Calculated properties

r²SCAN-D4/SMD//B3LYP-D4 with 12 explicit outer waters run on formation of [Pt(C2O4)2]²⁻ from [Pt(C2O4)(H2O)2] and C2O4²⁻ with release of 2 H2O in aqueous solution, ligand, in any protonation state: oxalate (remark: the same calculation in ωB97M-V/SMD missed its lab check; the method's mean absolute error on like measurements is 2.9 log units) finished: log10 of the binding constant at 25 °C = 4.7